Within harmonic transition-state theory on rev-vdW-DF2, CH3CH(CH)OH(a) → CH3C(CH)OH(a) + H(a) on the Rh(111) facet (remark: this method missed its lab check on barriers) is found to have a log10 of the forward rate constant in s⁻¹ (200 °C) of 9.9, a log10 of the forward rate constant in s⁻¹ (300 °C) of 10.5, a log10 of the forward rate constant in s⁻¹ (400 °C) of 11.0 and a log10 of the backward rate constant in s⁻¹ (300 °C, per site at unit coverages) of 6.6.
CHCO(a) → CHC(a) + O(a) on the Ru(10-15) facet was studied in harmonic transition-state theory on RPBE//rev-vdW-DF2, where its log10 of the forward rate constant in s⁻¹ (200 °C) equals 4.9, its log10 of the forward rate constant in s⁻¹ (300 °C) equals 6.3, its log10 of the forward rate constant in s⁻¹ (400 °C) equals 7.3 and its log10 of the backward rate constant in s⁻¹ (300 °C, per site at unit coverages) equals -4.9.
the reaction IrCp(CO)2* + O* → Ir(CO)2* + cyclo[CH(O)CHCHCHCH]* on Ir(111) was studied in harmonic transition-state theory on RPBE//rev-vdW-DF2 (remark: the saddle is only one stage's, and another may be higher; DFT didn't follow the whole path), where its log10 of the forward rate constant in s⁻¹ (200 °C, per site at unit coverages) equals -0.6, its log10 of the forward rate constant in s⁻¹ (300 °C, per site at unit coverages) equals 1.9, its log10 of the forward rate constant in s⁻¹ (400 °C, per site at unit coverages) equals 3.7 and its log10 of the backward rate constant in s⁻¹ (300 °C, per site at unit coverages) equals 1.0.
CCHCH(O)CH2CC(a) → CCCH2CH(O)CC(a) + H(a) on the W(110) facet was studied in harmonic transition-state theory on r2SCAN+rVV10//rev-vdW-DF2 (remark: the same calculation in rev-vdW-DF2 missed its lab check on barriers), where its log10 of the forward rate constant in s⁻¹ (200 °C) equals 5.3, its log10 of the forward rate constant in s⁻¹ (300 °C) equals 6.8, its log10 of the forward rate constant in s⁻¹ (400 °C) equals 7.8 and its log10 of the backward rate constant in s⁻¹ (300 °C, per site at unit coverages) equals 2.6.
SiH3CH3(ads) → SiH2CH3(ads) + H(ads) on Si-terminated CoSi2(111) was studied in harmonic transition-state theory on RPBE//rev-vdW-DF2 (remark: the reactant is unbound in this method, so this means little), where its log10 of the forward rate constant in s⁻¹ (200 °C) equals 6.5, its log10 of the forward rate constant in s⁻¹ (300 °C) equals 7.4 and its log10 of the forward rate constant in s⁻¹ (400 °C) equals 8.1.
the reaction TiCpCl3* → TiCl3* + (Cp)* on Si-terminated C54-TiSi2(111) was studied in harmonic transition-state theory on rev-vdW-DF2 (remark: this method missed its lab check on barriers; DFT didn't follow the whole path), where its log10 of the forward rate constant in s⁻¹ (200 °C) equals 2.5, its log10 of the forward rate constant in s⁻¹ (300 °C) equals 4.1, its log10 of the forward rate constant in s⁻¹ (400 °C) equals 5.3 and its log10 of the reaction probability per collision from the gas (300 °C) equals -8.1.
Within harmonic transition-state theory on r2SCAN+rVV10//rev-vdW-DF2, the reaction Al(Me-amd)(C2H5)2* → Al(C2H5)2* + Me-amd* on Al/Co-terminated CoAl(110) (Me-amd: N,N'-dimethylacetamidinate) (remark: the same calculation in rev-vdW-DF2 missed its lab check on barriers; the slab's lower magnetic state isn't used) is found to have a log10 of the forward rate constant in s⁻¹ (200 °C) of 11.6, a log10 of the forward rate constant in s⁻¹ (300 °C) of 11.9, a log10 of the forward rate constant in s⁻¹ (400 °C) of 12.1, a log10 of the backward rate constant in s⁻¹ (300 °C, per site at unit coverages) of 8.1 and a log10 of the reaction probability per collision from the gas (300 °C) of 0.0.
MoO2(a) → MoO(a) + O(a) on the Mo(321) facet was studied in harmonic transition-state theory on r2SCAN+rVV10//rev-vdW-DF2 (remark: the same calculation in rev-vdW-DF2 missed its lab check on barriers), where its log10 of the forward rate constant in s⁻¹ (200 °C) equals 3.2, its log10 of the forward rate constant in s⁻¹ (300 °C) equals 4.9, its log10 of the forward rate constant in s⁻¹ (400 °C) equals 6.2 and its log10 of the backward rate constant in s⁻¹ (300 °C, per site at unit coverages) equals 5.2.
the reaction Mo(CH3NCH2)(N(CH3)2)3* → Mo(N(CH3)2)3* + CH3NCH2* on Si-terminated tetragonal MoSi2(112) was studied in harmonic transition-state theory on rev-vdW-DF2 (remark: this method missed its lab check on barriers; the saddle has no imaginary mode on a rigid slab; the surface itself rearranges), where its log10 of the forward rate constant in s⁻¹ (200 °C) equals 5.3, its log10 of the forward rate constant in s⁻¹ (300 °C) equals 6.4, its log10 of the forward rate constant in s⁻¹ (400 °C) equals 7.3 and its log10 of the backward rate constant in s⁻¹ (300 °C, per site at unit coverages) equals -9.3.
the reaction CH2NH2* → CHNH2* + H* on Cu(111) was studied in harmonic transition-state theory on optB88-vdW//rev-vdW-DF2 (remark: the same calculation in rev-vdW-DF2 missed its lab check on barriers), where its log10 of the forward rate constant in s⁻¹ (200 °C) equals 3.7, its log10 of the forward rate constant in s⁻¹ (300 °C) equals 5.4, its log10 of the forward rate constant in s⁻¹ (400 °C) equals 6.7 and its log10 of the backward rate constant in s⁻¹ (300 °C, per site at unit coverages) equals 8.7.
Within harmonic transition-state theory on optB88-vdW//rev-vdW-DF2, the reaction MoO(NH3)Cl3* → MoO(NH2)Cl3* + H* on Mo/N-terminated β-Mo2N(001) (remark: the same calculation in rev-vdW-DF2 missed its lab check on barriers) is found to have a log10 of the forward rate constant in s⁻¹ (200 °C) of -1.1, a log10 of the forward rate constant in s⁻¹ (300 °C) of 1.3, a log10 of the forward rate constant in s⁻¹ (400 °C) of 2.9 and a log10 of the backward rate constant in s⁻¹ (300 °C, per site at unit coverages) of -0.6.
Within harmonic transition-state theory on optB88-vdW//rev-vdW-DF2, MoOI4(ads) → MoI4(ads) + O(ads) on Si-terminated Mo3Si(110) (remark: the same calculation in rev-vdW-DF2 missed its lab check on barriers) is found to have a log10 of the forward rate constant in s⁻¹ (200 °C) of 8.2, a log10 of the forward rate constant in s⁻¹ (300 °C) of 9.0, a log10 of the forward rate constant in s⁻¹ (400 °C) of 9.6, a log10 of the backward rate constant in s⁻¹ (300 °C, per site at unit coverages) of 5.5 and a log10 of the reaction probability per collision from the gas (300 °C) of 0.0.